DFT results

HfCrAgS₄(110) (Imma), terminated by half a layer of Ag over S / r²SCAN / surface energy: 0.63 J m⁻²
ZnHgSe₂ (I4̄2d), interstitial Hg (Hgᵢ) / r2SCAN+rVV10 with HSE06 band edges (remark: further charges may be stable) / (2+/+) CTL above the VBM: 0.98 eV / (2+/+) CTL below the CBM: 0.02 eV / (+/0) CTL above the VBM: 1.00 eV / (+/0) CTL below the CBM: 0.00 eV